Fe13Si2 in C2/m by r2SCAN => theoretical band gap 0.0 eV
(100) tetragonal ZnCu2Au surface in #119, 3.8 Å thick layer by HSE06 (remark: doubtful: it includes the strain energy of another functional's geometry) => E_surf 1.2 J m-2
tetragonal Al3CoRh2 in #123 by PBEsol (remark: without LO-TO splitting) => maximum zone-center phonon frequency (no LO-TO splitting) 407 cm-1
orthorhombic AgInTe2 (silver indium ditelluride) in #33, (010) slab, 9.1 Å thick layer by N12-SX => electron affinity χ 3.6 eV
monoclinic InScS3 in #11, 2D sheet, layer count 2 by HSEsol => electron affinity χ 4.2 eV
rhombohedral ZnV2N in #166 by PET-OMat-S (machine-learned potential) => mean atomic volume 12 Å^3/atom
(100) orthorhombic ordered Hg0.2Zn0.8Te surface in #44, 8.7 Å thick layer by HSE06 => theoretical smallest valence-to-conduction band gap at the same k-point 2.279 eV
hexagonal Ti2Zr3Sb3 in #193, W-on-Ti substitution, substituted fraction x = 1/8 by HSE06 => density of states within about 0.4 eV of the Fermi energy 0.660 states/eV per atom
(110) orthorhombic SnRh2 surface in #62, 6.7 Å thick layer by r2SCAN => theoretical band gap 0.0 eV
Ca2Au3Zn4Sn in P-4m2, neutral B interstitial, 30-atom cell, from the pure elements by PET-OMAD-S (machine-learned potential) => defect formation energy 2.1 eV
trigonal CdPb2SeTe2 in #164, As-on-Te substitution, substituted fraction x = 1/8 by PBEsol (remark: doubtful) => energy of substitution 1.3 eV
(110) tetragonal InZn2Mg3 surface in #123, 6.9 Å thick layer by PBEsol (remark: doubtful: the cells may differ in a second way, such as a distortion that only some of them made, so their differences needn't come from the stated change) => E_surf 0.8 J m-2
(0001) trigonal Sn2Ti6O surface in #164, 4.7 Å thick layer by r2SCAN => E_surf 1.9 J m-2
cubic PtMoVTi in #216 by r2SCAN => density of states within about 0.2 eV of the Fermi energy 1.056 states/eV per atom, average Fermi velocity 2.527 10⁵ m/s
La2NiO4 in Cmce by PBEsol+DMFT => largest long-lived d-shell local moment in the paramagnetic state 1.801 μB, largest instantaneous d-electron local moment 1.863 μB
hexagonal MoSeTe in #186, 2D sheet, layer count 2 by HSE06 (remark: doubtful) => electron affinity χ 4.8 eV
orthorhombic Hf4Mg4Sb3As in #38 by r2SCAN+rVV10 (remark: doubtful: it includes the strain energy of another functional's geometry) => mixing energy relative to MgHfSb and MgHfAs in the I4/mmm structure 14.40 meV per atom
pyrite-type ruthenia by r2SCAN => density of states within about 0.4 eV of the Fermi energy 0.509 states/eV per atom
Ti4Ta4C7N in Fdd2, far pair by HSE06 => density of states within about 0.4 eV of the Fermi energy 0.231 states/eV per atom
hexagonal ZnSrSi in #194 by PBEsol (remark: doubtful: the average over energy may be far from the value at the Fermi level itself, and can even change the other way) => density of states within about 0.4 eV of the Fermi energy 0.296 states/eV per atom
Ir2Rh3NiPt in P-1 by PET-OMat-S (machine-learned potential) => heat of formation 0.0 eV/atom
(100) tetragonal GaIn2AsSb2 surface in #119, 8.8 Å thick layer by r2SCAN => electron affinity χ 3.9 eV
orthorhombic Cu2AgPS4 in #31, Br-on-S substitution (site 1 of 3), substituted fraction x = 1/16 by PET-OMat-S (machine-learned potential) => energy of substitution 0.6 eV
trigonal Zn2BeSeTe2 in #156 by BEEF-vdW => conduction-band effective mass 0.13 m_0